DFT results

- CH2CH* + O* → CH2C* + OH* on Mo(111): RPBE//rev-vdW-DF2 activation barrier from the separately adsorbed reactants 0.81 eV
- HF on Si-terminated Mo5Si3(110): rev-vdW-DF2 F-H bond length within the adsorbate 0.95 Å
- H-terminated Si(111) (one H per surface Si) after addition of 0.9 HCl per nm², recoil ejection of SiCl from the surface, SiCl with 3 Si-Si bonds to the surface given 9.623 eV of translational energy straight out along the normal, its Si starting 2.24 Å under the highest atom, single run in a 1.15 nm² cell at 0 K: r2SCAN molecular dynamics kinetic energy of the SiCl along the normal (at 124.09 fs) 0.80 eV
- wurtzite AlN alloyed with Sc at 41.7% of cation sites, with Sc filling contiguous (0001) planes in turn, no applied stress, Al28Sc20N48 supercell, polarization reversed uniformly by way of the layered hexagonal phase: DFT (r2SCAN) (remark: not checked against measurements) switching barrier 59.4 meV per formula unit, energy of the reversed state relative to the start, with the dopants left in place -8.0 meV per formula unit